Computed values

* NbK₃Se₂Te₂ (Fmm2): PBEsol+D3(BJ) V/N 31.8 A^3/atom
* NiCu2Mn2O6 (R3): HSE06 net magnetic moment μ 0.18 μ_B/atom
* NbGe2 (Pnma): LDA (remark: doubtful: it includes the strain energy of another functional's geometry) formation energy from the elements -0.33 eV per atom; vs lab value: NbGe2 (P6222): formation enthalpy -20.8 kcal/mol (298 K)
* Fe5RhPt2 (I4/mmm), +2% biaxial strain in the (001) plane: MS-PBEl net magnetic moment μ 2.04 μ_B/atom
* Cu₃AsSe₄ (Pmn2₁): PBEsol ρ 5.751 g cm⁻³, avg. NN distance r_NN 2.369 Å, lattice parameter a 7.778 Å, b-axis length 6.712 Å, c-axis lattice parameter 6.431 Å, mean Se-site bond distance (CN = 4) 2.390 Å; vs lab value: Cu3AsSe4 (sphalerite): density 5.61 g/cm³ (experimental)
* CuCsC₂ (P4/mmm), on the lattice of RbCuC2: r2SCAN (remark: doubtful) hole eff. mass (directional harmonic avg.) 0.685 m_0
* InSiP (R3m): PET-OMat-S (machine-learned potential) c44 33.31 GPa, Poisson's ratio from the Hill-averaged bulk and shear moduli 0.258, empirically estimated Vickers hardness 5.645 GPa, longitudinal wave velocity of the polycrystalline aggregate 5.377 km s⁻¹, polycrystalline shear wave velocity 3.070 km s⁻¹, Θ_D (elastic) 350.9 K
* Ni4AgSe8 (F-43m): PET-OMat-S (machine-learned potential) (remark: without LO-TO splitting) ω_max(Γ) 260 cm⁻¹
* Zn₃Ba₂ (R3̄m): OFR2 density of electronic states g(E) within roughly 0.2 eV on either side of the Fermi level 1.122 states/eV per atom
* InAu₂SeS₂ (Cc), on the lattice of Cu2InSeS2: PBEsol density of electronic states g(E) within roughly 0.4 eV on either side of the Fermi level 0.371 states/eV per atom
* MgTaRuPt (F-43m): RPA@r2SCAN formation energy from the elements -0.47 eV per atom
* BaCrPO6 (P312): r2SCAN V/N 12.8 A^3/atom
* fluorine (I4/m), at 4 GPa: DSH computed band gap E_g 12.08 eV
* SnAg₂SbBi₂ (Cm): r2SCAN wavenumber of the lowest-lying optical phonon at the Brillouin zone centre (negative if imaginary) 33.48 cm⁻¹
* K2AlGaSe4 (P1): r2SCAN effective mass of electrons 0.35 m_0
* CrTi₄CN₄ (I4mm): HSE06 computed band gap E_g 0.00 eV
* Fe₂RuCa₃O₉ (P4/mmm), on the lattice of Sr3RuFe2O9: PBEsol net magnetic moment μ 0.50 μ_B/atom
* K₂Ge₂H₄ICl (Pm): DD-PBE0 computed band gap E_g 3.96 eV
* MgCdZnHgS4 (Pmm2): SCAN+rVV10 V/N 22.9 A^3/atom
* CuAg₃Se₂ (Ibam): r2SCAN computed lowest direct bandgap 1.005 eV
* Cu₂CeLa₃O₈ (Amm2), at 2 GPa: HSE06 maximum atom-resolved spin moment 0.042 μ_B
* ordered Al₀.₅In₀.₅Se (R3m): HSE06 computed lowest direct bandgap 1.713 eV
* Co2NiAg (P21/m): PET-OMat-S (machine-learned potential) bulk elastic modulus 151 GPa
* In2Ga2AsSb3 (R-3m): SevenNet-0 (machine-learned potential) c44 24.55 GPa, Poisson's ratio from the Hill-averaged bulk and shear moduli 0.349, longitudinal wave velocity of the polycrystalline aggregate 3.298 km s⁻¹, polycrystalline shear wave velocity 1.587 km s⁻¹, Θ_D (elastic) 180.9 K